| Formula | System | Theory | Remark | Impurity segregation energy at the most favourable site with respect to a substitutional lattice site in bulk HfO2 (negative = exothermic) [eV] |
|---|---|---|---|---|
| Y substituting for Hf at the (100) twin boundary in monoclinic HfO2 | charge -1e, solute coverage 1/1.10 nm⁻² | r²SCAN | not checked against measurements; no finite-size charge correction | -0.06 |